Calculated properties

amorphous oxide of In and Zn in the atomic ratio 1:1, O atom (bonded to 2 In and 2 Zn at 1.93 to 2.14 Å), defect-free, quenched sample 2; r2SCAN (remark: such values missed their lab check; a learned potential made the glass); C_Q(¹⁷O) -1.81 MHz; electric field gradient asymmetry parameter 0.87
amorphous In-Ga-Zn oxide (In:Ga:Zn = 4:2:3), O atom (bonded to 2 In, 1 Ga and 1 Zn; to 2 In, 2 Ga and 1 Zn without the defect; 2.46 Å from the defect) at an O vacancy holding one H (charge +1; as H on metal; the missing O was bonded to 2 In and 1 Ga; nearest metals Ga at 1.7 Å, In at 2.2 Å, In at 2.3 Å, Zn at 2.7 Å and Zn at 3.5 Å); HSE06 on r2SCAN geometries (remark: such values missed their lab check; a learned potential made the glass); C_Q(¹⁷O) 2.56 MHz
amorphous phase of InGaZnO4 (270 K/ps quench), O atom (bonded to 3 In and 1 Zn at 1.96 to 2.34 Å), defect-free, quenched sample 1; HSE06 on r2SCAN geometries (remark: such values missed their lab check; a learned potential made the glass); C_Q(¹⁷O) -3.63 MHz
amorphous oxide of In and Ga in the atomic ratio 1:5, O atom (bonded to 3 Ga; 3.76 Å from the defect) at interstitial H (charge +1; as a hydroxyl; nearest metals Ga at 2.4 Å, Ga at 2.5 Å, In at 2.5 Å, Ga at 2.8 Å and Ga at 2.9 Å); HSE06 on r2SCAN geometries (remark: such values missed their lab check; a learned potential made the glass); C_Q(¹⁷O) 6.16 MHz